Formula  Case  Functional  Remark  Intrinsic coercive field for forward switching, from the steepest slope of the energy path [MV/cm]  Intrinsic coercive field for backward switching, from the steepest slope of the energy path [MV/cm]
wurtzite AlN co-doped with Ca (8.33% of cation sites) and Si (8.33% of cation sites)  film orientation (0001), biaxial strain +1%, one Al40Ca4Si4N48 SQS, switching path: uniform, via layered hexagonal  r²SCAN+rVV10  this method missed its lab check; real films switch at far lower fields  37.1  37.6
polar orthorhombic (Pca21) Hf0.5Zr0.5O2  (111) film at +3% biaxial strain, one quasi-random Hf16Zr16O64 cell, uniform polarization reversal with oxygen crossing the cation planes, through Pbcm  LDA  the same calculation in r2SCAN+rVV10 missed its lab check; real films switch at far lower fields  17.3  17.5
polar orthorhombic (Pca21) ZrO2 with Ca on 3.12% of the cation sites and Mo on 3.12% of the cation sites  stress-free, one quasi-random Zr30CaMoO64 cell, uniform polarization reversal with oxygen crossing the cation planes, through Pbcm  LDA  the same calculation in r2SCAN+rVV10 missed its lab check; real films switch at far lower fields  14.9  15.6
polar o-Hf0.5Zr0.5O2 co-doped on the cation sublattice with La (6.25%) and Ta (6.25%)  zero external stress, single Hf14Zr14La2Ta2O64 SQS cell, concerted ferroelectric switching via tetragonal geometry  r²SCAN+rVV10  this method missed its lab check; real films switch at far lower fields  10.1  12.2